Calculated properties

Crystal, Symmetry, Functional, Result
Hf2Ni3Rh3, #47, r²SCAN, PDOS(EF) of hafnium 5d orbitals per eV per atom of Hf 0.21; PDOS(EF) of nickel 3d orbitals per eV per atom of Ni 0.39; PDOS(EF) of rhodium 4d orbitals per eV per atom of Rh 0.40
Hf3NbFe2, P4/mmm, r²SCAN, PDOS(EF) of hafnium 5d orbitals per eV per atom of Hf 0.43; PDOS(EF) of niobium 4d orbitals per eV per atom of Nb 0.86; PDOS(EF) of iron 3d orbitals per eV per atom of Fe 0.40
Dy6Zn23, #225, r²SCAN, PDOS(EF) of dysprosium 5d orbitals per eV per atom of Dy 0.77; PDOS(EF) of zinc 3d orbitals per eV per atom of Zn 0.008
Na5V3F12, #189, r2SCAN+U, PDOS(EF) of vanadium 3d orbitals per eV per atom of V 1.75; PDOS(EF) of fluorine 2p orbitals per eV per atom of F 0.049
La3AuN, #63, r2SCAN+rVV10, PDOS(EF) of lanthanum 5d orbitals per eV per atom of La 0.88; PDOS(EF) of lanthanum 4f orbitals per eV per atom of La 0.10; PDOS(EF) of gold 5d orbitals per eV per atom of Au 0.059; PDOS(EF) of nitrogen 2p orbitals per eV per atom of N 0.12
Mg3Rh, P63/mmc, r²SCAN, PDOS(EF) of rhodium 4d orbitals per eV per atom of Rh 0.31
Ta4NiP, #97, r²SCAN, PDOS(EF) of tantalum 5d orbitals per eV per atom of Ta 0.55; PDOS(EF) of nickel 3d orbitals per eV per atom of Ni 0.46; PDOS(EF) of phosphorus 3p orbitals per eV per atom of P 0.053
Ca3AlO, #221, r²SCAN, PDOS(EF) of calcium 3d orbitals per eV per atom of Ca 0.41; PDOS(EF) of aluminum 3p orbitals per eV per atom of Al 1.29; PDOS(EF) of oxygen 2p orbitals per eV per atom of O 0.012
LiBaPt2Sn2, #164, r²SCAN, PDOS(EF) of barium 5d orbitals per eV per atom of Ba 0.54; PDOS(EF) of platinum 5d orbitals per eV per atom of Pt 0.32; PDOS(EF) of tin 5s orbitals per eV per atom of Sn 0.042; PDOS(EF) of tin 5p orbitals per eV per atom of Sn 0.75
Sc3Zr2N4, #166, r²SCAN, PDOS(EF) of scandium 3d orbitals per eV per atom of Sc 0.51; PDOS(EF) of zirconium 4d orbitals per eV per atom of Zr 0.48; PDOS(EF) of nitrogen 2p orbitals per eV per atom of N 0.067
Mg8NiAg2, #12, r²SCAN, PDOS(EF) of nickel 3d orbitals per eV per atom of Ni 0.51; PDOS(EF) of silver 4d orbitals per eV per atom of Ag 0.020
MgCuIn, #189, r²SCAN, PDOS(EF) of copper 3d orbitals per eV per atom of Cu 0.058; PDOS(EF) of indium 5s orbitals per eV per atom of In 0.075; PDOS(EF) of indium 5p orbitals per eV per atom of In 0.43
Na4CuPu3S8, #166, r²SCAN, PDOS(EF) of copper 3d orbitals per eV per atom of Cu 1.83; PDOS(EF) of plutonium 6d orbitals per eV per atom of Pu 0.075; PDOS(EF) of plutonium 5f orbitals per eV per atom of Pu 2.43; PDOS(EF) of sulfur 3p orbitals per eV per atom of S 0.23
CaMnGe2, #11, r²SCAN, PDOS(EF) of calcium 3d orbitals per eV per atom of Ca 0.25; PDOS(EF) of manganese 3d orbitals per eV per atom of Mn 0.72; PDOS(EF) of germanium 4s orbitals per eV per atom of Ge 0.026; PDOS(EF) of germanium 4p orbitals per eV per atom of Ge 0.23
La2IrPdP2, #187, r²SCAN, PDOS(EF) of lanthanum 5d orbitals per eV per atom of La 0.25; PDOS(EF) of lanthanum 4f orbitals per eV per atom of La 0.057; PDOS(EF) of iridium 5d orbitals per eV per atom of Ir 0.57; PDOS(EF) of palladium 4d orbitals per eV per atom of Pd 0.18; PDOS(EF) of phosphorus 3p orbitals per eV per atom of P 0.29
HfTiRuRh, P4mm, r²SCAN, PDOS(EF) of hafnium 5d orbitals per eV per atom of Hf 0.46; PDOS(EF) of titanium 3d orbitals per eV per atom of Ti 0.94; PDOS(EF) of ruthenium 4d orbitals per eV per atom of Ru 0.36; PDOS(EF) of rhodium 4d orbitals per eV per atom of Rh 0.64
Ni3InSn5, #12, r²SCAN, PDOS(EF) of nickel 3d orbitals per eV per atom of Ni 0.24; PDOS(EF) of indium 5s orbitals per eV per atom of In 0.059; PDOS(EF) of indium 5p orbitals per eV per atom of In 0.19; PDOS(EF) of tin 5s orbitals per eV per atom of Sn 0.057; PDOS(EF) of tin 5p orbitals per eV per atom of Sn 0.24
ScPdCu4, F-43m, r²SCAN, PDOS(EF) of scandium 3d orbitals per eV per atom of Sc 1.47; PDOS(EF) of palladium 4d orbitals per eV per atom of Pd 0.13; PDOS(EF) of copper 3d orbitals per eV per atom of Cu 0.20
Fe4Pd5Pt2, #12, r²SCAN, PDOS(EF) of iron 3d orbitals per eV per atom of Fe 0.72; PDOS(EF) of palladium 4d orbitals per eV per atom of Pd 0.33; PDOS(EF) of platinum 5d orbitals per eV per atom of Pt 0.31
Zr2Co2Ga, Immm, r²SCAN, PDOS(EF) of zirconium 4d orbitals per eV per atom of Zr 0.87; PDOS(EF) of cobalt 3d orbitals per eV per atom of Co 0.50; PDOS(EF) of gallium 4s orbitals per eV per atom of Ga 0.015; PDOS(EF) of gallium 4p orbitals per eV per atom of Ga 0.32
CaSn2Sb, P4/mmm, r2SCAN+rVV10, PDOS(EF) of calcium 3d orbitals per eV per atom of Ca 0.31; PDOS(EF) of tin 5s orbitals per eV per atom of Sn 0.067; PDOS(EF) of tin 5p orbitals per eV per atom of Sn 0.51; PDOS(EF) of antimony 5s orbitals per eV per atom of Sb 0.056; PDOS(EF) of antimony 5p orbitals per eV per atom of Sb 0.35
CuV2S4, Fd-3m, r²SCAN, PDOS(EF) of copper 3d orbitals per eV per atom of Cu 0.22; PDOS(EF) of vanadium 3d orbitals per eV per atom of V 1.27; PDOS(EF) of sulfur 3p orbitals per eV per atom of S 0.22
Mg3In7, #12, r²SCAN, PDOS(EF) of indium 5s orbitals per eV per atom of In 0.13; PDOS(EF) of indium 5p orbitals per eV per atom of In 0.31
YPd4Sn3, #6, r²SCAN, PDOS(EF) of yttrium 4d orbitals per eV per atom of Y 0.45; PDOS(EF) of palladium 4d orbitals per eV per atom of Pd 0.19; PDOS(EF) of tin 5s orbitals per eV per atom of Sn 0.090; PDOS(EF) of tin 5p orbitals per eV per atom of Sn 0.38
Rh2PtSn, P4/mmm, r²SCAN, PDOS(EF) of rhodium 4d orbitals per eV per atom of Rh 0.83; PDOS(EF) of platinum 5d orbitals per eV per atom of Pt 0.42; PDOS(EF) of tin 5s orbitals per eV per atom of Sn 0.24; PDOS(EF) of tin 5p orbitals per eV per atom of Sn 0.19
Zr3Co2PtAl3, P-62m, r²SCAN, PDOS(EF) of zirconium 4d orbitals per eV per atom of Zr 0.60; PDOS(EF) of cobalt 3d orbitals per eV per atom of Co 0.50; PDOS(EF) of platinum 5d orbitals per eV per atom of Pt 0.17; PDOS(EF) of aluminum 3p orbitals per eV per atom of Al 0.35
Y3Ni2Ge4, #12, r²SCAN, PDOS(EF) of yttrium 4d orbitals per eV per atom of Y 0.43; PDOS(EF) of nickel 3d orbitals per eV per atom of Ni 0.48; PDOS(EF) of germanium 4s orbitals per eV per atom of Ge 0.015; PDOS(EF) of germanium 4p orbitals per eV per atom of Ge 0.23
VFe5Pt6, #65, r²SCAN, PDOS(EF) of vanadium 3d orbitals per eV per atom of V 0.66; PDOS(EF) of iron 3d orbitals per eV per atom of Fe 0.65; PDOS(EF) of platinum 5d orbitals per eV per atom of Pt 0.20
Y3Ru2Ge7, #65, r²SCAN, PDOS(EF) of yttrium 4d orbitals per eV per atom of Y 0.40; PDOS(EF) of ruthenium 4d orbitals per eV per atom of Ru 0.54; PDOS(EF) of germanium 4s orbitals per eV per atom of Ge 0.046; PDOS(EF) of germanium 4p orbitals per eV per atom of Ge 0.23
K4IO6, R-3c, r²SCAN, PDOS(EF) of iodine 5p orbitals per eV per atom of I 0.001; PDOS(EF) of oxygen 2p orbitals per eV per atom of O 0.94
Zr11Ni4Zn9, Cmmm, r²SCAN, PDOS(EF) of zirconium 4d orbitals per eV per atom of Zr 0.88; PDOS(EF) of nickel 3d orbitals per eV per atom of Ni 0.37; PDOS(EF) of zinc 3d orbitals per eV per atom of Zn 0.014
Sc4MgZnAl2, #166, r²SCAN, PDOS(EF) of scandium 3d orbitals per eV per atom of Sc 1.04; PDOS(EF) of zinc 3d orbitals per eV per atom of Zn 0.021; PDOS(EF) of aluminum 3p orbitals per eV per atom of Al 0.077